DFT results

band alignment (HSE06, as a correction to r2SCAN) gives a (100)-oriented surface of orthorhombic LuAP (against: InP) (remark: about 0.6 eV less on a face of like energy) a hole barrier height Φh from InP (HSE06) of 2.22 eV and a HSE06 barrier min(Φe, Φh) for injection from InP at the most stable surface of 2.22 eV.

band alignment (HSE06, as a correction to r2SCAN) predicts that a (100)-oriented surface of perovskite LuNdO₃ (remark: about 0.4 eV more on a face of like energy; 4f levels left out) has a hole barrier height Φh from InP (HSE06) of 1.00 eV and a HSE06 barrier min(Φe, Φh) for injection from InP at the most stable surface of 1.00 eV.